BaBiSb (C2/c); SOGGA; volume 33 Å³/atom
Cu₆Zn (R-3); DFT (PBEsol); volume 12 Å³/atom
Co4PtNi (Pmm2); EAM (force field); volume 12 Å³/atom
Hf₂ZrSnO₈ (P-42m); DFT (PBEsol); volume 11 Å³/atom
PbSn3TeSe3 (Amm2); DFT (PBEsol); volume 28 Å³/atom
Ag3CuIn3 (P63/mmc); DFT (r2SCAN); volume 20 Å³/atom
La₂Au₄Zn₂AlGa (C222); SOGGA; volume 20 Å³/atom
InAl₂P₂As (Imm2); GFN1-xTB (tight binding); volume 23 Å³/atom
CaO2 (Pa-3); DFT (r2SCAN); volume 13 Å³/atom
Pt₃SeS₅ (Cm); rVV10; volume 20 Å³/atom
CdHgZn2Te4 (Pm); Stillinger-Weber (force field); volume 31 Å³/atom
La3Al2Sn2 (Immm); MACE-MPA-0 (machine-learned potential); volume 29 Å³/atom